DFT results

* Nb5Mo5Si6 (#8): DFT (r2SCAN) ρλ along the worst axis 26.6 ×10⁻¹⁶ Ω m²
* SmDy3S6 (#11): DFT (r2SCAN) V/N 23 Å3/atom
* CePu2PN5 (#140): DFT (r2SCAN) mean net atomic charge of Ce from Bader analysis 1.98 e, mean net atomic charge of Pu from Bader analysis 1.95 e, mean net atomic charge of P from Bader analysis 3.49 e, mean net atomic charge of N from Bader analysis -1.87 e
* Ba2Bi2Si4O13 (#15): DFT (r2SCAN) bulk modulus B0 67 GPa
* La2Cu7Al3 (P2/m): DFT (r2SCAN) shortest Cu–Al distance 2.55 angstrom, shortest Cu–Cu bond length 2.56 angstrom, shortest La–Cu distance 2.98 angstrom
* ScCd3 (P63/mmc): DFT (r2SCAN) interband contribution to ε2 at 3 eV 9.2, interband contribution to ε2 at 5 eV 6.3
* Y4AuBiSe2 (P2/m): r2SCAN+rVV10 bismuth 6p occupation number per atom 3.8, occupied Bi 6p band centre relative to EF -2.70 eV, selenium 4p occupation number per atom 4.6, occupied Se 4p band centre relative to EF -4.79 eV
* Mg2AgAu4Al (#166): DFT (r2SCAN) V/N 17 Å3/atom
* Ba5Sb2O9(O2) (#15): DFT (r2SCAN) electron effective mass 0.90 m0
* Ca3Rh4Si4 (#217): DFT (r2SCAN) average QTAIM atomic volume of Ca 13.8 Å^3, average QTAIM atomic volume of Rh 23.0 Å^3, average QTAIM atomic volume of Si 17.4 Å^3
* Sr5Au4Sn (#123): DFT (r2SCAN) electric field gradient Vzz at Sn -20.5 ×10²¹ V/m², asymmetry parameter of the electric field gradient at Sn 0.00
* Tl5Te2Br (I4/mcm): r2SCAN + spin-orbit coupling magnitude of the valence-band spin splitting 0.00 meV, spin-splitting coefficient αVB 0.00 eV Å, spin splitting of the conduction band 0.00 meV, linear spin-splitting coefficient of the conduction band 0.00 eV Å
* Ir2CuZn3 (Cmmm): DFT (r2SCAN) spectral extent of optical hyperbolicity 0.00 eV, mean imaginary dielectric constant ε₂ due to interband transitions at wavelengths of 800 to 2500 nm 27
* KNbWO6 (#46): DFT (r2SCAN) calculated change in the smallest direct energy gap per unit volumetric strain 0.67 eV, incompressibility K 82.8 GPa
* ZnFe(O2)F5 (#74): r2SCAN+U shifted to the HSE06 gap absorption threshold for vertical transitions at α = 1 μm⁻¹ 4.94 eV, calculated onset–gap separation (E_onset − E_gap) 0.34 eV, absorption threshold for vertical transitions at α = 10 μm⁻¹ 5.74 eV, 589 nm absorption coefficient due to k-conserving transitions 0.00 per μm, limiting efficiency of a 0.5-micrometre-thick solar cell based on the direct absorption spectrum 0.0 %
* Sr3Cu2Cd2As4 (#164): DFT (r2SCAN) electron DOS mass mde 0.33 m0, conduction band effective density of states Nc at room temperature 4.8e+18 cm^-3, splitting between the lowest and second-lowest conduction bands 0.19 eV, hole mass 0.28 m0, valence-band density-of-states effective mass 0.63 m0, NV (300 K) 1.3e+19 cm^-3